Calculated properties

HSE06 hybrid DFT gives Cu₃HfS₄ in P-43m, no. 215 a ΔHf of -0.7 eV atom⁻¹.
PET-OMat-S (machine-learned potential) gives Zr2Si in I4/mcm a ΔHf of -0.8 eV atom⁻¹. When it is measured, the formation enthalpy is -210 kJ/mol (298 K).
DFT (PBEsol) predicts that Ti₈TaZrHf₂ in C2/m, no. 12 has a ΔHf of 0.0 eV atom⁻¹.
DFT-LDA gives Al₂B₆N₅P₃ in P3m1, no. 156 (remark: doubtful: it includes the strain energy of another functional's geometry) a ΔHf of -0.7 eV atom⁻¹.